Computed values

mBJ gives a N_O center in cubic KTaO3 (doped with 16.7% nitrogen) a net spin moment of the cell of 1 μB and a largest spin moment on one atom of 0.750 μB.
DFT-PBEsol predicts that Sr2ZrTiO6 (No. 225) (remark: doubtful: it includes the strain energy of another functional's geometry) has a formation energy of -3.28 eV per atom.
PET-OMAD-S (machine-learned potential) predicts that ReMoO6 (P4/mmm) has a volume of 13.4 Å³ per atom.
r2SCAN+SOC predicts that a neutral Va_Rh center in LiRh2Si2 (No. 127) (30-atom supercell, referenced to the pure elements) (remark: doubtful: it includes the strain energy of another functional's geometry) has a formation energy of 2.45 eV.
rSCAN gives a sheet of BN (Fmm2) (1 layer) (remark: doubtful: it includes the strain energy of another functional's geometry) a formation energy of -1.42 eV per atom.
DFT-PBE gives the (010) surface plane of Ta2O5 (No. 59) (6.5 Å thin film) an ionization energy of 5.57 eV.
DFT-PBE gives a neutral O_i center in WMoN2 (No. 194) (supercell of 32 atoms) (remark: doubtful: the average over energy may be far from the value at the Fermi level itself, and can even change the other way) a density of states within about 0.4 eV of the Fermi level of 0.347 states/eV per atom.
DFT-PBE gives a neutral Ag_Cu center in AgCuNiAl (No. 216) (supercell of 32 atoms) a mean outward shift of the defect site's first shell of neighbours of 0.077 Å and a largest shift of a host atom of 0.077 Å.
SevenNet-0 (machine-learned potential) gives a neutral In vacancy (site 1 of 3) in ScIn3O6 (R3) (30-atom cell, from the pure elements) a formation energy of 7.92 eV.
DFT-PBEsol gives a neutral Va_W center in HfW2NbO8 (No. 10) (24-atom supercell, referenced to the pure elements) a formation energy of 0.73 eV.
SevenNet-l3i5 (machine-learned potential) gives O substituting for N (site 2 of 3) in HfZrTiN3 (C2) (1 in 15) a substitution energy of -1.35 eV.
MACE-MPA-0 (machine-learned potential) predicts that the (100) surface plane of SnGeO4 (No. 119) (3.9 Å thin film) has a surface energy of 0.61 J/m².
optB88-vdW gives a neutral Va_C center in Ge3Si2C (No. 156) (supercell of 24 atoms) a density of states within about 0.4 eV of the Fermi level of 0.195 states/eV per atom.
DFT (LDA) gives a neutral Te_Bi center in a sheet of SnBiSbTe4 (supercell of 28 atoms) (remark: doubtful: the moment doesn't fit the electron count, so bands are partly filled on this k-mesh) a net spin moment of the cell of 0.539 μB and a largest spin moment on one atom of 0.088 μB.
DFT-PBEsol gives the (001) surface plane of NiB (No. 63) (8.9 Å thin film) a surface energy of 2.81 J/m².
Experiment gives undoped MgTiO3 (geikielite, R-3) a band gap of 3.7 eV. DFT-HSE06 gives a P_O center in ilmenite-type MgTiO3 (doped with 16.7% phosphorus) (remark: doubtful) a calculated widest gap near the Fermi level of 1.530 eV.
EAM (force field) predicts that Ti3CuAl2 (No. 10) has a volume of 16.4 Å³ per atom.
DFT-r2SCAN predicts that CaAg (No. 63) has a density of states within about 0.4 eV of the Fermi level of 0.521 states/eV per atom.
SevenNet-0 (machine-learned potential) predicts that a neutral Si vacancy (site 6 of 9) in GeSi9 (R3m) (40-atom cell, Si-rich) has a formation energy of 2.29 eV.
DFT (LDA) gives AlCo3 (No. 221) a formation energy of -0.23 eV per atom.
DFT-PBE gives a neutral In-on-Si antisite (8-fold site) in BaIn4Si3 (P4/mmm) (32-atom cell) a mean outward shift of the defect site's first shell of neighbours of 0.114 Å and a largest shift of a host atom of 0.115 Å.
DFT-PBEsol predicts that SmBCO (Ba2SmCu3O7) has a density of states within about 0.4 eV of the Fermi level of 0.660 states/eV per atom, a spin polarisation near the Fermi level of 55.01 % and a largest spin moment on one atom of 4.890 μB.
PBE+D3(BJ) gives a free-standing 2D crystal of monoclinic InSe (number of layers: 1) a mean distance to the nearest neighbour of 2.672 Å, a height between the outermost atoms of 3.425 Å, a lattice constant a of 4.049 Å and a lattice constant b of 11.13 Å.
DFT (LDA) predicts that a sheet of TiZrNTe2 (R3m) (1 layer) (remark: doubtful) has a work function of 4.62 eV.